{"compound": "Hf3TaRu4", "space_group": "P4/mmm", "method": "r2SCAN meta-GGA", "a-axis length [angstrom]": 3.210, "c [angstrom]": 12.84}
{"compound": "Ru2Si", "space_group": "No. 62", "method": "r2SCAN meta-GGA", "a-axis length [angstrom]": 5.262, "lattice parameter b [angstrom]": 4.004, "c [angstrom]": 7.395}
{"compound": "CdZn2S2Se", "space_group": "P63mc", "method": "HSE06 hybrid DFT", "a-axis length [angstrom]": 4.002, "c [angstrom]": 19.75, "calculated density [g/cm^3]": 4.684, "mean nearest-neighbor separation [angstrom]": 2.393, "minimum interatomic distance [angstrom]": 2.346}
{"compound": "Hg2Cd2SeTe3", "space_group": "No. 6", "system": "Br_{Se} defect, 16.7% Br-doped", "method": "r2SCAN meta-GGA", "a-axis length [angstrom]": 7.902, "lattice parameter b [angstrom]": 4.631, "c [angstrom]": 7.973, "average distance from the dopant site to its 4 nearest neighbors [angstrom]": 3.138, "volumetric strain based on volume per atom [%]": 1.554}
{"compound": "2H-NbS2", "system": "Rh_{Nb} defect, sublattice concentration 1/8", "method": "rVV10", "a-axis length [angstrom]": 3.355, "c [angstrom]": 12.01, "average distance from the dopant site to its 6 nearest neighbors [angstrom]": 2.475, "volumetric strain based on volume per atom [%]": -1.097}
{"compound": "TiSi2", "space_group": "No. 153", "system": "Mg_{Ti} defect, sublattice concentration 1/9", "method": "r2SCAN meta-GGA", "a-axis length [angstrom]": 4.734, "c [angstrom]": 6.591, "average distance from the dopant site to its 10 nearest neighbors [angstrom]": 2.772, "volumetric strain based on volume per atom [%]": 1.568}
{"compound": "InKCs2Br4", "space_group": "No. 10", "method": "DFT (PBEsol)", "a-axis length [angstrom]": 8.387, "lattice parameter b [angstrom]": 4.841, "c [angstrom]": 8.395}
{"compound": "MoSi2-type AlCr2", "system": "Cd_{Al} defect, sublattice concentration 1/9", "method": "r2SCAN meta-GGA", "a-axis length [angstrom]": 2.941, "c [angstrom]": 8.719, "average distance from the dopant site to its 14 nearest neighbors [angstrom]": 2.776, "volumetric strain based on volume per atom [%]": 1.776}
{"compound": "NbPtPd4", "space_group": "Cmmm", "method": "r2SCAN meta-GGA", "a-axis length [angstrom]": 3.939, "lattice parameter b [angstrom]": 11.72, "c [angstrom]": 3.974, "calculated density [g/cm^3]": 12.92, "mean nearest-neighbor separation [angstrom]": 2.739, "mean Pd–neighbor distance (12 nearest neighbors) [angstrom]": 2.797}
{"compound": "ZnCd3Se2Te2", "space_group": "No. 6", "system": "Cu_{Cd} defect (site 2 of 3), sublattice concentration 1/12", "method": "r2SCAN meta-GGA", "a-axis length [angstrom]": 7.226, "lattice parameter b [angstrom]": 4.332, "c [angstrom]": 7.561, "average distance from the dopant site to its 4 nearest neighbors [angstrom]": 2.505, "volumetric strain based on volume per atom [%]": -2.280}
{"compound": "ZnB2CrO6", "space_group": "R-3", "method": "r2SCAN meta-GGA", "a-axis length [angstrom]": 4.609, "c [angstrom]": 14.34}
{"compound": "CuKS", "space_group": "No. 194", "system": "Ag_{K} defect, sublattice concentration 1/8", "method": "r2SCAN meta-GGA", "a-axis length [angstrom]": 3.947, "c [angstrom]": 9.382, "average distance from the dopant site to its 12 nearest neighbors [angstrom]": 3.226, "volumetric strain based on volume per atom [%]": -1.777}
{"compound": "CoCrGe", "space_group": "No. 194", "system": "Al_{Ge} defect, sublattice concentration 1/12", "method": "r2SCAN meta-GGA", "a-axis length [angstrom]": 4.056, "c [angstrom]": 5.293, "average distance from the dopant site to its 11 nearest neighbors [angstrom]": 2.598, "volumetric strain based on volume per atom [%]": 0.103}
{"compound": "ZnLiKO2", "space_group": "No. 12", "method": "HSE06 hybrid DFT", "a-axis length [angstrom]": 10.80, "lattice parameter b [angstrom]": 3.342, "c [angstrom]": 8.237, "calculated density [g/cm^3]": 3.699, "mean nearest-neighbor separation [angstrom]": 2.119, "∠(a, c) of the conventional cell [deg]": 120.0}
{"compound": "Ta5Ti2C7", "space_group": "R-3m", "system": "Zr substituting for Ti, 16.7% Zr", "method": "r2SCAN meta-GGA", "a-axis length [angstrom]": 3.145, "c [angstrom]": 53.89, "average distance from the dopant site to its 6 nearest neighbors [angstrom]": 2.272, "volumetric strain based on volume per atom [%]": 1.244}
{"compound": "antiperovskite InTi3N", "system": "As_{Ti} defect, sublattice concentration 1/24", "method": "r2SCAN meta-GGA", "a-axis length [angstrom]": 4.196, "average distance from the dopant site to its 2 nearest neighbors [angstrom]": 2.195, "volumetric strain based on volume per atom [%]": 1.049}